PET-MAD-S 1.6 (machine-learned potential) run on Sn3Ge2Si in Cm finished: bulk elastic modulus = 51 GPa
DFT (LDA) run on trigonal selenium (remark: doubtful: it relaxed to a cell whose proportions differ from the given one's by over 8%) finished: bulk elastic modulus = 39 GPa; vs measured: bulk modulus 9.1 GPa (hexagonal, 298 K)
PET-OMat-S (machine-learned potential) run on NaCd₁₃ in #226 finished: bulk elastic modulus = 37 GPa
EAM (force field) run on ruthenium metal (Ru) in #225 finished: bulk elastic modulus = 326 GPa; vs measured: Ru (P63/mmc): bulk modulus 320.8 GPa (300 K)
DFT-r2SCAN run on ordered Sn₀.₂₅Si₀.₇₅ in #115 finished: bulk elastic modulus = 78 GPa
r2SCAN+SOC run on Al₄PN₃ in #215 finished: bulk elastic modulus = 162 GPa
PET-MAD-S 1.6 (machine-learned potential) run on IrSeTe in Pmn21 finished: bulk elastic modulus = 107 GPa
WC run on ZnSnS2 in R-3m finished: bulk elastic modulus = 79 GPa
PET-MAD-S 1.6 (machine-learned potential) run on ordered AlAs₀.₅Sb₀.₅ in #160 finished: bulk elastic modulus = 58 GPa
PET-OMat-S (machine-learned potential) run on Hf₄Al₂CN in #164 finished: bulk elastic modulus = 142 GPa
PET-OMat-S (machine-learned potential) run on RbLaSi4 in Pmmm finished: bulk elastic modulus = 32 GPa
PET-OMat-S (machine-learned potential) run on Zr₂TaC in #194 finished: bulk elastic modulus = 148 GPa